- bare Cu(111) surface, ordered monolayer of the phosphonic acid C6H2F5O3P (R-PO(OH)2 → RPO3H* + ½ H2, R = pentafluorophenyl), 3.04 molecules per nm², 1 per cell: optB88-vdW on rev-vdW-DF2 geometries (remark: not checked against measurements; noisy by about 0.05 eV) work function of the uncoated surface 5.07 eV
- bare Ru(0001), ordered monolayer of the thiol C6H6S (R-SH → RS* + ½ H2, R = phenyl), 3.97 molecules per nm², 2 per cell: optB88-vdW on rev-vdW-DF2 geometries (remark: not checked against measurements; noisy by about 0.05 eV) work function of the uncoated surface 5.33 eV
- bare Ta(110) surface, ordered monolayer of the phosphonic acid C18H39O3P (R-PO(OH)2 → RPO3H* + ½ H2, R = octadecyl), 4.35 molecules per nm², 1 per cell: optB88-vdW on rev-vdW-DF2 geometries (remark: not checked against measurements; noisy by about 0.05 eV) work function of the uncoated surface 4.99 eV
- bare Ag(111) surface, ordered monolayer of the thiol C12H26S (R-SH → RS* + ½ H2, R = dodecyl), 4.63 molecules per nm², 1 per cell: optB88-vdW on rev-vdW-DF2 geometries (remark: not checked against measurements; noisy by about 0.05 eV) work function of the uncoated surface 4.80 eV
- bare Mo(110) surface, ordered monolayer of the amine C8H19N (R-NH2 → RNH2*, R = octyl), 4.09 molecules per nm², 2 per cell: optB88-vdW on rev-vdW-DF2 geometries (remark: not checked against measurements; noisy by about 0.05 eV) work function of the uncoated surface 4.85 eV
- bare W(110) surface, ordered monolayer of the phosphonic acid C6H7O3P (R-PO(OH)2 → RPO3H* + ½ H2, R = phenyl), 3.54 molecules per nm², 1 per cell: optB88-vdW on rev-vdW-DF2 geometries (remark: not checked against measurements; noisy by about 0.05 eV) work function of the uncoated surface 5.06 eV
- bare Ir(111) surface, ordered monolayer of the phosphonic acid C12H27O3P (R-PO(OH)2 → RPO3H* + ½ H2, R = dodecyl), 5.24 molecules per nm², 1 per cell: BEEF-vdW on rev-vdW-DF2 geometries (remark: not checked against measurements) work function of the uncoated surface 5.72 eV
- unfunctionalized TiN(100), ordered monolayer of the thiol C8H18S (R-SH → RS* + ½ H2, R = octyl), 4.48 molecules per nm², 2 per cell: optB88-vdW on rev-vdW-DF2 geometries (remark: not checked against measurements; noisy by about 0.05 eV) work function of the uncoated surface 3.18 eV
- bare Co(0001) surface, ordered monolayer of the alkyne C10H18 (R-C≡CH → RCC* + ½ H2, R = octyl), 4.76 molecules per nm², 1 per cell: optB88-vdW on rev-vdW-DF2 geometries (remark: not checked against measurements; noisy by about 0.05 eV) work function of the uncoated surface 5.24 eV
- bare Au(111) surface, ordered monolayer of the thiol C10H5F17S (R-SH → RS* + ½ H2, R = 1H,1H,2H,2H-perfluorodecyl), 2.29 molecules per nm², 1 per cell: r²SCAN+rVV10 on rev-vdW-DF2 geometries (remark: not checked against measurements; without the herringbone reconstruction) work function of the uncoated surface 5.29 eV
- bare Pt(111) surface, ordered monolayer of the thiol C6H6S (R-SH → RS* + ½ H2, R = phenyl), 4.28 molecules per nm², 2 per cell: optB88-vdW on rev-vdW-DF2 geometries (remark: not checked against measurements; noisy by about 0.05 eV) work function of the uncoated surface 5.99 eV